Formula; System; Functional; Remark; Result
α-cristobalite SiO2(101) with 4.9 single silanols per nm²; "C atom (in a molecule with no bond to the surface; bonded to 2 H, O and C; one of 2 alike) of intact adsorbed ethylene glycol, coverage 0.61 per nm²"; r2SCAN ΔSCF on r2SCAN+rVV10 geometries; not checked against measurements; "core-level C 1s binding-energy shift (relative to C bonded to 2 H, O and C in gaseous glycol, a mean over 2 such atoms) 0.14 eV; initial-state part of the C 1s shift (relative to C bonded to 2 H, O and C in gaseous glycol, a mean over 2 such atoms) 0.93 eV; final-state (screening) part of the C 1s shift (relative to C bonded to 2 H, O and C in gaseous glycol, a mean over 2 such atoms) -0.79 eV"
bare monoclinic HfO2(-111); "C atom (in C12H10Co2O6; bonded to O and Co; one of 4 alike) of reacted dicobalt hexacarbonyl tert-butylacetylene (rearranged), coverage 0.76 per nm²"; PBEsol ΔSCF on r2SCAN+rVV10 geometries; "not checked against measurements; other products may be lower; less sure, as electrons probably drifted into a level that the hole pulls down"; core-level C 1s binding-energy shift (relative to C bonded to O and Co in gaseous CCTBA, a mean over 6 such atoms) -0.11 eV